Computed values

crystal  symmetry  method  remark  bulk modulus divided by modulus of rigidity  longitudinal speed of sound [km s⁻¹]  shear wave velocity [km s⁻¹]  average sound velocity [km s⁻¹]  Debye temperature θD [K]  minimum lattice thermal conductivity κ_min [W m⁻¹ K⁻¹]
Al₂ZnCu₄Ni  P4/mmm  DFT-r2SCAN  metallic, and in good metals electrons carry most of the heat  3.22  5.36  2.51  2.83  367  1.1